DFT results

amorphous InGaZnO4, Zn atom (bonded to 4 O; 3.07 Å from the defect) at an O vacancy holding two H (charge 0; as two H on metals; the missing O was bonded to 2 Ga and 1 Zn; nearest metals Ga at 1.7 Å, Ga at 1.9 Å, Zn at 2.0 Å, Zn at 3.8 Å and In at 3.9 Å)
functional: HSE06 on r2SCAN geometries
remark: such values missed their lab check; a learned potential made the glass; the sign means little, as η is near 1
zinc-67 quadrupolar coupling C_Q: -25.8 MHz